{"compound": "amorphous Al2O3 surface with an OH density of 7.2 nm⁻²", "system": "MoCl5 adsorbed on a full inhibitor layer of trichloro(propyl)silane (bound by Si(nPr)Cl3 + H* → SiC3H7Cl2* + HCl; 2.7 per nm²), 1.11 nm² cell", "method": "r²SCAN+rVV10", "remark": "not checked against measurements; one patch of a glass that a learned potential made; the slab has a lower form", "molecular adsorption energy (negative if bound) [eV]": -0.83}
{"compound": "gas-phase insertion Pt(CH3)2(cod) + SiCl2 → Pt(SiCl2CH3)(CH3)(cod)", "system": "cod: 1,5-cyclooctadiene", "method": "ωB97M-V//ωB97X-D3(BJ)", "Eckart tunneling factor at the highest transition state (100 °C)": 1, "Eckart tunneling factor at the highest transition state (200 °C)": 1, "Eckart tunneling factor at the highest transition state (300 °C)": 1, "Eckart tunneling factor at the highest transition state (400 °C)": 1}
{"compound": "wurtzite AlN with Zn on 8.33% of the cation sites and Si on 8.33% of the cation sites", "system": "(0001) film at +2% biaxial strain, one quasi-random Al40Zn4Si4N48 cell, single domain", "method": "r²SCAN+rVV10", "remark": "not checked against measurements", "piezoelectric constant e33 [C/m²]": 1.79, "piezoelectric constant e31 [C/m²]": -0.45, "piezoelectric constant e15 [C/m²]": -0.18, "piezoelectric constant e31,f of a clamped film [C/m²]": -1.03}
{"compound": "SiMe3(NHSiMe3) adsorbed on β-Si3N4(0001) with 6.0 OH and 6.0 NH per nm²", "system": "coverage 0.67 per nm², intact", "method": "RPBE-D3//r²SCAN+rVV10", "remark": "not checked against measurements; the surface is metastable, as it has a lower form", "adsorption energy (negative if bound) [eV]": -0.82}
{"compound": "gaseous WCp2", "system": "name: bis(cyclopentadienyl)tungsten", "method": "r²SCAN-D4//ωB97X-D3(BJ)", "remark": "the singlet is spin-contaminated, so the true gap is probably about twice this", "electronic energy of the singlet relative to the triplet [eV]": 0.16}
{"compound": "4H-carborundum", "system": "defect pair of a F interstitial defect and a B atom occupying a C lattice site (F_i–B_C), 4H polytype, charge 0, Cs symmetry, local vibrational mode: the highest of 2, shared by the defect's B and F", "method": "r2SCAN", "remark": "may lie within the host's longitudinal optical band", "harmonic wavenumber [cm-1]": 1002, "harmonic wavenumber (¹⁰B in place of ¹¹B at the defect's B) [cm-1]": 1022}
{"compound": "amorphous InGaO_x (In/Ga = 1/5)", "system": "O atom (bonded to 3 Ga; 2.76 Å from the defect) at interstitial H (charge -1; as a hydroxyl; nearest metals Ga at 2.5 Å, In at 2.5 Å, Ga at 2.5 Å, Ga at 2.8 Å and In at 2.9 Å)", "method": "LAK on r²SCAN geometries", "remark": "such values missed their lab check; a learned potential made the glass; metals trap two of the electrons, and in HSE06 such forms are almost never as stable as charge +1", "quadrupole coupling C_Q of ¹⁷O [MHz]": 5.25}
{"compound": "zirconium oxide", "space_group": "P42/nmc, #137", "system": "Pt interstitial defect (Pt_i)", "method": "HSE06", "remark": "a lower state may be missing; spin-orbit coupling matters here, and is left out; less sure for a partly filled d or f shell; an unsure finite-size correction; the host's gap may be too narrow; this method missed its lab check", "transition level above valence band (+5/+4) [eV]": 1.20, "transition level below conduction band (+5/+4) [eV]": 4.54}
{"compound": "amorphous mixed oxide of indium, gallium and zinc in the atomic proportions 5:1:3", "system": "In atom (bonded to 5 O; 3.89 Å from the defect) at an O vacancy holding two H (charge +2; as one H on metal and a hydroxyl; the missing O was bonded to 2 In and 1 Zn; nearest metals In at 2.0 Å, In at 2.1 Å, Zn at 2.3 Å, In at 3.2 Å and Zn at 3.3 Å)", "method": "LAK on r²SCAN geometries", "remark": "such values missed their lab check, which had only other elements; a learned potential made the glass", "quadrupole coupling C_Q of ¹¹⁵In [MHz]": 151}
{"compound": "Si (Fd-3m) with Ga on 3.12% of the Si sites (1.5×10²¹ cm⁻³)", "system": "periodic array of neutral dopants, at the undoped r2SCAN lattice, no spin-orbit coupling", "method": "LAK on r²SCAN geometries", "remark": "not checked against measurements", "dopant scattering potential for holes (rms matrix element times cell volume, between states 0.82 Å⁻¹ apart and 0.32 eV from the band edge) [eV Å³]": 100}
{"compound": "amorphous mixed oxide of indium, gallium and zinc in the atomic proportions 1:2:1", "system": "O atom (bonded to 1 In, 1 Ga and 1 Zn; 2.75 Å from the defect) at interstitial H (charge -1; as H on metal; nearest metals Zn at 1.6 Å, Ga at 1.8 Å, In at 3.1 Å, Ga at 3.2 Å and Ga at 3.2 Å)", "method": "HSE06 on r²SCAN geometries", "remark": "such values missed their lab check; a learned potential made the glass; usually not the lowest form at this charge", "quadrupole coupling C_Q of ¹⁷O [MHz]": -4.37}
{"compound": "phosphosilicate glass with one P to eight Si (modelled as Si32P4O74)", "system": "one H2 molecule, at one cell's lowest site, centred 3.06 Å from the nearest atom of the undisturbed glass, closest contact H to O 2.70 Å", "method": "PBE0-D3(BJ) on r²SCAN+rVV10 geometries", "remark": "not checked against measurements; the glass is a bond-switching model", "solution energy (from the free gas, negative if bound) [eV]": -0.15}
{"compound": "GaF2(H2O)-OGa(OH)2(H2O)(aq)", "system": "before any attack on the bond shown by the dash, its lowest tautomer has a proton moved", "method": "B3LYP-D4/C-PCM", "Ga-O distance (bond to the leaving group) [Å]": 1.897}
{"compound": "bare Ru(0001)", "system": "(cyclopentadienyl)trimethoxohafnium adsorbed on a full inhibitor layer of acetic acid (bound by AcOH → C2H3O2* + ½ H2; 7.6 per nm²), 1.57 nm² cell", "method": "optB88-vdW//r²SCAN+rVV10", "remark": "not checked against measurements", "molecular adsorption energy (negative if bound) [eV]": -0.69}
{"compound": "bixbyite indium sesquioxide", "system": "Fe atom occupying an In lattice site (FeIn), on the In site with 6 O neighbours at a mean 2.19 Å, net spin 4 μB at charge +1 and 5 μB at charge 0", "method": "DD-r²SCAN", "remark": "such barriers missed their lab check, and real ones can be far lower", "classical capture barrier from the configuration-coordinate curves (electron capture at charge +1) [eV]": 0.39, "Marcus capture barrier (electron capture at charge +1) [eV]": 0.79}
{"compound": "(CH3)3CNH2* → CH3C(CH3)CH3* + NH2* on the Mo/N-terminated β-Mo2N(001) surface", "method": "RPBE//rev-vdW-DF2", "activation barrier from the adsorbed reactant [eV]": 1.45, "energy of the transition state relative to the gas-phase reactant [eV]": 0.99}